DFT results

[PBEsol ΔSCF on r2SCAN+rVV10 geometries] HfO2(001) (monoclinic, fluorinated, bridging F: 7.6 nm⁻²), F atom (bonded to Hf of the surface; F-surface Hf 1.90 Å) of reacted NF3 (split into NO (with O from the slab, with no bond to the surface) and 3 × F (on Hf)), coverage = 0.95/nm2 (remark: not checked against measurements; one of several forms of this termination; the surface is metastable, as it has a lower form; other products may be lower): core-level F 1s binding-energy shift (relative to F bonded to N in gaseous NF3) = -5.02 eV